DFT results

compound	symmetry	case	method	static k value
B6P	R-3m	+1% uniaxial strain along [0001], other dimensions held	GGA-PBE	8